Computed values

With PBEsol+DMFT, we obtain for Mo₅Nb (P-3m1) a largest persistent d-electron local moment in the paramagnet of 0.058 μ_B, a max. instantaneous d moment of 1.756 μ_B and a ratio of the quasiparticle effective mass to the band mass of 1.097.
With PBEsol+DMFT, we obtain for Cu2Sb-type AlGeMn (P4/nmm) (-2.25% isotropic strain within the (001) plane) a largest persistent d-electron local moment in the paramagnet of 1.823 μ_B and a max. instantaneous d moment of 2.493 μ_B.
With PBEsol+DMFT, we obtain for Au₅NiSb (P4/mmm) (fixed Au₅NiAs cell) a largest persistent d-electron local moment in the paramagnet of 0.394 μ_B, a max. instantaneous d moment of 0.993 μ_B and a ratio of the quasiparticle effective mass to the band mass of 1.750.
With PBEsol+DMFT, we obtain for C₆CrSi₄Zr (Pmm2) a largest persistent d-electron local moment in the paramagnet of 0.822 μ_B, a max. instantaneous d moment of 2.053 μ_B and a ratio of the quasiparticle effective mass to the band mass of 1.745.
Calculations on CoNiRuV (Pmmm) (fixed VRuCoPt cell) with PBEsol+DMFT yield a largest persistent d-electron local moment in the paramagnet of 0.674 μ_B, a max. instantaneous d moment of 1.890 μ_B and a ratio of the quasiparticle effective mass to the band mass of 1.839.
With PBEsol+DMFT, we obtain for Co₂FeZn (Fm-3m) a largest persistent d-electron local moment in the paramagnet of 2.477 μ_B and a max. instantaneous d moment of 2.702 μ_B.
With PBEsol+DMFT, we obtain for InLa₂MgNi (P4/mmm) (+4.5% shear, axes [110] and [001]) a largest persistent d-electron local moment in the paramagnet of 0.014 μ_B, a max. instantaneous d moment of 0.948 μ_B and a ratio of the quasiparticle effective mass to the band mass of 1.018.
Calculations on LaNiO₃ (Pm-3m) with PBEsol+DMFT yield a largest persistent d-electron local moment in the paramagnet of 0.493 μ_B, a max. instantaneous d moment of 1.323 μ_B and a ratio of the quasiparticle effective mass to the band mass of 2.538.
With PBEsol+DMFT, we obtain for Fe₂GePY (I4mm) (under uniaxial strain of +1.2% in the [110] direction) a largest persistent d-electron local moment in the paramagnet of 0.185 μ_B, a max. instantaneous d moment of 1.698 μ_B and a ratio of the quasiparticle effective mass to the band mass of 1.304.
With PBEsol+DMFT, we obtain for Ti3Se4Te2 (P3m1) (at 3 GPa) a largest persistent d-electron local moment in the paramagnet of 0.122 μ_B, a max. instantaneous d moment of 1.581 μ_B and a ratio of the quasiparticle effective mass to the band mass of 1.117.
Calculations on Co₂FeIr₁₂ (I4/m) with PBEsol+DMFT yield a largest persistent d-electron local moment in the paramagnet of 1.661 μ_B, a max. instantaneous d moment of 2.348 μ_B and a ratio of the quasiparticle effective mass to the band mass of 1.607.
Calculations on Co₆Si₅Ti (Cmmm) with PBEsol+DMFT yield a largest persistent d-electron local moment in the paramagnet of 0.271 μ_B, a max. instantaneous d moment of 1.581 μ_B and a ratio of the quasiparticle effective mass to the band mass of 1.464.
With PBEsol+DMFT, we obtain for Cr₃Pt₁₃ (Amm2) (remark: not the ground state) a largest persistent d-electron local moment in the paramagnet of 3.120 μ_B and a max. instantaneous d moment of 3.464 μ_B.
Calculations on Co₂GaLa (P6₃/mmc) (fixed LaPd₂Ga cell) with PBEsol+DMFT yield a largest persistent d-electron local moment in the paramagnet of 0.511 μ_B, a max. instantaneous d moment of 1.512 μ_B and a ratio of the quasiparticle effective mass to the band mass of 1.740.
Calculations on MnO₄Pd (P2₁/c) with PBEsol+DMFT yield a largest persistent d-electron local moment in the paramagnet of 2.908 μ_B and a max. instantaneous d moment of 3.115 μ_B.
Calculations on La2Ni4ZnTl3 (P-4m2) with PBEsol+DMFT yield a largest persistent d-electron local moment in the paramagnet of 0.143 μ_B, a max. instantaneous d moment of 0.994 μ_B and a ratio of the quasiparticle effective mass to the band mass of 1.268.
Calculations on Al₆Co₅Pt (Cmmm) (8 GPa) with PBEsol+DMFT yield a largest persistent d-electron local moment in the paramagnet of 0.291 μ_B, a max. instantaneous d moment of 1.331 μ_B and a ratio of the quasiparticle effective mass to the band mass of 1.536.
With PBEsol+DMFT, we obtain for FePdPt₆ (Pmm2) a largest persistent d-electron local moment in the paramagnet of 2.938 μ_B and a max. instantaneous d moment of 3.065 μ_B.
Calculations on C₂Hf₃NbSi₂ (P3m1) with PBEsol+DMFT yield a largest persistent d-electron local moment in the paramagnet of 0.124 μ_B, a max. instantaneous d moment of 1.697 μ_B and a ratio of the quasiparticle effective mass to the band mass of 1.034.
Calculations on FeIr8 (I4/mmm) (+3% biaxial strain in the (001) plane, other dimensions held) with PBEsol+DMFT yield a largest persistent d-electron local moment in the paramagnet of 1.529 μ_B, a max. instantaneous d moment of 2.342 μ_B and a ratio of the quasiparticle effective mass to the band mass of 1.554.
Calculations on layered perovskite Sr2MoO4 (I4/mmm) (+1.2% shear strain between [110] and [001]) with PBEsol+DMFT yield a largest persistent d-electron local moment in the paramagnet of 0.852 μ_B, a max. instantaneous d moment of 1.848 μ_B and a ratio of the quasiparticle effective mass to the band mass of 2.010.
With PBEsol+DMFT, we obtain for MnPb₄ (Fmmm) (-2% isotropic strain within the (001) plane) (remark: not the ground state) a largest persistent d-electron local moment in the paramagnet of 3.496 μ_B and a max. instantaneous d moment of 3.635 μ_B.
With PBEsol+DMFT, we obtain for AlCr₃Pt₁₂ (P4/mmm) a largest persistent d-electron local moment in the paramagnet of 3.481 μ_B and a max. instantaneous d moment of 3.733 μ_B.
With PBEsol+DMFT, we obtain for ScRhSnAl4 (P4/mmm) (-1% biaxial strain in the (100) plane) a largest persistent d-electron local moment in the paramagnet of 0.000 μ_B, a max. instantaneous d moment of 1.089 μ_B and a ratio of the quasiparticle effective mass to the band mass of 1.009.